First-principles data

1. HfSi2 (P6222, hexagonal): HSE06 (remark: without LO-TO splitting) highest Γ-point phonon frequency 354 cm-1
2. K3NaN4I2 (Cm, monoclinic): PET-MAD-S 1.6 (machine-learned potential) ΔEf -0.80 eV per atom